DFT results

CaCu5-type Co5Y, -1.5% biaxial strain parallel to (0001) / vdW-DF-C09 / density of states within about 0.2 eV of the Fermi level 1.629 states/eV per atom / spin polarisation near the Fermi level -66.63 % / largest spin moment on one atom 1.337 μB [lab value: unstrained Co5Y (CaCu5 type, P6/mmm): ordered moment = 1.74 μB (for Co, neutron diffraction)]